Calculated properties

crystal; case; functional; remark; C_Q(¹⁷O) [MHz]
amorphous-phase InGaZnO4; "O atom (bonded to 3 Ga; 3.92 Å from the defect) at an O vacancy (charge 0; the missing O was bonded to 3 In and 1 Ga; nearest metals In at 1.5 Å, In at 2.1 Å, Ga at 2.5 Å, In at 2.8 Å and Ga at 3.5 Å)"; HSE06 on r2SCAN geometries; "such values missed their lab check; a learned potential made the glass"; 6.74